Computed values

Rb2AuI (P4/mmm) was studied in HSE06 hybrid DFT, where its theoretical E_gap equals 1.89 eV.
Fe2CsO3Cl (P6_322) was studied in DFT (PBE), where its maximum on-site magnetic moment equals 3.05 μ_B, its saturation magnetic polarisation Js equals 0.00 T and its E(lowest non-FM order) − E(FM) equals -646 meV per magnetic atom.